Computed values

crystal  case  functional  remark  result
clean 2×1-reconstructed Si(001) surface  band of the Si-H stretch of SiH bonded to three Si (one mode per cell) at the reacting site after the step SiH4(g) → SiH3* + H* (at neighbouring atoms of two dimers in one row (bare Si and bare Ge)), A_cell = 2.4 nm²  rev-vdW-DF2  the product may have lower forms  mean length of the bonds involved in the stretch 1.508 Å
hydroxylated (101) face of α-cristobalite SiO2 with 4.9 OH nm⁻² present as single silanols  band of the antisymmetric Zr-Cl stretch of Cl bonded to Zr (one mode per cell) at the reacting site after the step Hf-O-H* + ZrCl4 → Hf-O-ZrCl3* + HCl (earlier: HfCl4 binds at O-H and loses Cl as HCl, then H2O replaces the grafted group's Cl with OH, releasing HCl (three times)), A_cell = 1.6 nm²  r²SCAN+rVV10  the product may have lower forms  mean length of the bonds involved in the stretch 2.352 Å; bond-projected interatomic force constant in Cartesian coordinates 13.8 eV/Å²
(0001) surface of β-Si3N4 bearing 6.0 NH2 and 6.0 NH per square nanometer  band of the antisymmetric N-H stretch of hydrogen-bonded NH2 bonded to Si (one mode per cell) at the reacting site before the step N-MoF5* + N2H4 → N-MoF4(NHNH2)* + HF (earlier: MoF6 binds at N-H and loses F as HF; one surface proton had also moved), A_cell = 1.5 nm²  PBEsol  -  mean length of the bonds involved in the stretch 1.025 Å